Calculated properties

According to r2SCAN, Y2Ag2Zn (P4/mbm, No. 127) has a cell volume per atom of 22.9 Å3/atom.
According to r²SCAN+rVV10, Y5Pd2Te2 (Cmce) has a cell volume per atom of 26.1 Å3/atom.
At the r2SCAN level, K2Mg3O4 (C2/c) shows a cell volume per atom of 14.7 Å3/atom.
At the r²SCAN+rVV10 level, Cu2Ge3Te4 (C2/m) shows a cell volume per atom of 24.1 Å3/atom.
At the r2SCAN level, Li2LaNpO2Te2 (P4mm, No. 99) shows a cell volume per atom of 21.1 Å3/atom.
According to r2SCAN, LaRuSn2 (Cmcm, No. 63) has a cell volume per atom of 23.6 Å3/atom.
According to r2SCAN, MnPt9Al2 (P4/mmm, No. 123) has a cell volume per atom of 14.8 Å3/atom.
According to r2SCAN, Sr2Pt4As2P (I-4m2, No. 119) has a cell volume per atom of 19.9 Å3/atom.
According to r²SCAN+rVV10, Pb(SH)Br (C2/m, No. 12) has a cell volume per atom of 23.4 Å3/atom.
At the r²SCAN+rVV10 level, Li2AgVS4 (P-42m, No. 111) shows a cell volume per atom of 25.2 Å3/atom.
According to r²SCAN+rVV10, Nb4Pd3Se12 (C2/m) has a cell volume per atom of 22.1 Å3/atom.
At the r2SCAN level, Ba2AuGe3 (P-6m2, No. 187) shows a cell volume per atom of 28.4 Å3/atom.
According to r²SCAN+rVV10, K2NdPmS4 (P2/m, No. 10) has a cell volume per atom of 27.2 Å3/atom.
At the r2SCAN level, RbNb4O6 (P4/mmm) shows a cell volume per atom of 13.1 Å3/atom.
According to r2SCAN, Mg3IrAl3Si2 (P-62m, No. 189) has a cell volume per atom of 17.0 Å3/atom.
According to r2SCAN, Zr2Nb4C3P3 (C2/c, No. 15) has a cell volume per atom of 14.3 Å3/atom.